| crystal | space group | system | theory | result |
|---|---|---|---|---|
| Mn$_{3}$Zn$_{11}$ intermetallic | Immm, no. 71 | -3% (001) biaxial strain, out-of-plane dimension fixed | DFT (PBEsol) | average nearest-neighbor distance 2.475 Å; smallest first-neighbour distance of zinc 2.412 Å; maximum first-shell Zn–neighbour separation r$_{max}$ 2.775 Å |
| tantalum carbide (Ta$_{4}$C$_{5}$) | I4/m, no. 87 | in the unit cell of Ta$_{4}$N$_{5}$ | DFT (r2SCAN) | average nearest-neighbor distance 2.120 Å; first-shell ⟨d⟩ at the C site 2.157 Å |